DFT results

compound; system; functional; remark; result
α-cristobalite SiO2(101) with 4.9 single silanols per nm²; "C atom (in C9H24HfN3O3; bonded to H, N, C and O) of the adsorbed product of the step O-Hf(NEtMe)3* + O3 → O-Hf(NEtMe)2(NMeCHMe-OOOH)* (earlier: Hf(NEtMe)4 binds at O-H and loses NEtMe as HNEtMe), coverage 0.61 per nm²"; r²SCAN ΔSCF on r²SCAN+rVV10 geometries; "not checked against measurements; the product may have lower forms"; "shift in C 1s core binding energy relative to carbon attached to 2 H, N and another C in Hf(NMeEt)4 gas 1.54 eV; initial-state part of the C 1s shift (relative to C bonded to 2 H, N and C in gaseous Hf(NEtMe)4) 2.37 eV; final-state (screening) part of the C 1s shift (relative to C bonded to 2 H, N and C in gaseous Hf(NEtMe)4) -0.83 eV"
hydroxylated monoclinic HfO2(-111), with 2.3 terminal OH and 2.3 bridging OH per nm²; "C atom (in C2H7HfNO; bonded to 3 H and N; one of 2 alike) of the adsorbed product of the step (O)2Hf(NMe2)2* + H2O → (O)2Hf(NMe2)(OH)* + HNMe2 (earlier: Hf(NMe2)4 binds at O-H and loses NMe2 as HNMe2, then the grafted group loses NMe2 as HNMe2 to another O-H), coverage 0.76 per nm²"; PBEsol ΔSCF on r²SCAN+rVV10 geometries; "not checked against measurements; the product may have lower forms"; C 1s XPS peak shift in binding energy, with C bonded to 3 H and one N in vapor-phase Hf(NMe2)4 set to zero -0.50 eV
Si(100)-(2×1), with one OH and one H on each dimer, and every OH on the same side of the row; "C atom (in C3H6O2; bonded to 3 H and C) of reacted EtCOOH (inserted into a surface Si-Si bond), coverage 0.85 per nm²"; r²SCAN ΔSCF on r²SCAN+rVV10 geometries; "not checked against measurements; other products may be lower"; "core-level C 1s binding-energy shift (relative to C bonded to 3 H and C in gaseous EtCOOH) -1.62 eV; initial-state part of the C 1s shift (relative to C bonded to 3 H and C in gaseous EtCOOH) 0.01 eV; final-state (screening) part of the C 1s shift (relative to C bonded to 3 H and C in gaseous EtCOOH) -1.63 eV"
clean (0001) face of Al2O3 in the alpha phase; "C atom (in CH3Ga; bonded to 3 H and Ga) of reacted GaMe3 (split into CH3Ga (on O) and 2 × CH3 (on Al)), surface concentration Γ = 0.73 nm⁻²"; PBEsol ΔSCF on r²SCAN+rVV10 geometries; "not checked against measurements; other products may be lower"; ΔBE(C 1s) vs. C bonded to 3 H and Ga in GaMe3(g) -0.47 eV
clean (110) surface of molybdenum; "C atom (in C3H9Si; bonded to 3 H and Si, and to Mo of the surface; one of 2 alike) of the adsorbed product of the step SiMe3(NMe2) → SiMe3* + NMe2*, surface concentration Γ = 0.89 nm⁻²"; r²SCAN ΔSCF on r²SCAN+rVV10 geometries; "not checked against measurements; the product may have lower forms"; "C 1s core-electron binding energy shift (ΔCEBE) from C with 3 H and one Si as bonded neighbours in an isolated DMATMS molecule, adsorbate-free work function added -1.06 eV; initial-state C 1s CLS (ref.: C bonded to 3 H and Si in gas-phase DMATMS, work function Φ of the adsorbate-free surface added) 1.76 eV; C 1s XPS shift, final-state part (ref. C bonded to 3 H and 1 Si in SiMe3(NMe2) gas, Φ of adsorbate-free surface added) -2.82 eV"
bare RuAl(110) surface; "C atom (bonded to 3 H and C; one of 2 alike) of intact adsorbed AlMe2(OiPr), surface concentration Γ = 1.00 nm⁻²"; PBEsol ΔSCF on r²SCAN+rVV10 geometries; "not checked against measurements; at best metastable, as a reacted form is lower"; core-level C 1s binding-energy shift (relative to C bonded to 3 H and C in gaseous AlMe2(OiPr), after adding the adsorbate-free surface's work function) -0.92 eV
SiO2/4H-SiC (polar faces, model 4); "C atom (bonded to 3 Si at 1.88 Å; 0.0 Å from the defect's centre; 0.4 Å into the amorphous SiO2 from the interface at the Si face (0001) of 4H-SiC) at a C dangling bond (backed by three Si, a C adatom on the hollow site) (charge -1; 0.4 Å into the amorphous SiO2 from the interface at the Si face (0001) of 4H-SiC) in a stack"; r²SCAN ΔSCF on HSE06 geometries; "atoms' shifts narrowly missed their lab check; one small model of the interface; includes this model's interface dipole"; C 1s XPS peak shift toward higher binding energy relative to the mean line inside defect-free 4H-SiC -1.87 eV
Ru(0001) with a quarter monolayer of atomic oxygen adsorbed at hcp hollows in a (2×2) arrangement; "C atom (bonded to 3 H and Si; C-Si 1.86 Å; one of 2 alike) of intact adsorbed SiMe3(NMe2), surface concentration Γ = 0.99 nm⁻²"; PBEsol ΔSCF on r²SCAN+rVV10 geometries; "not checked against measurements; the hole is probably overscreened in this small cell"; C 1s core-electron binding energy shift (ΔCEBE) from C with 3 H and one Si as bonded neighbours in an isolated DMATMS molecule, adsorbate-free work function added -0.07 eV
Ir(111), with a quarter layer of O in fcc hollows (2×2); "C atom (in C6H5CoO; bonded to O and Co, and to 3 Ir of the surface) of reacted CoCp(CO)2 (split into C6H5CoO (on Ir) and CO (on Ir)), coverage 0.98 per nm²"; PBEsol ΔSCF on r²SCAN+rVV10 geometries; "not checked against measurements; other products may be lower"; XPS chemical shift of C 1s from C bonded to O and Co in gas-phase cyclopentadienylcobalt dicarbonyl, with the work function of the surface before adsorption added -1.34 eV